First-principles data

DFT-PBEsol run on monoclinic LaHS2 [P2_1/m], -3% uniaxial strain parallel to [100] finished: lowest optical-branch frequency at the BZ center (negative for an imaginary mode) = -179.4 cm^-1
DFT-r2SCAN run on FeAlGe [P4/nmm] finished: volume per atom = 14.1 Å³/atom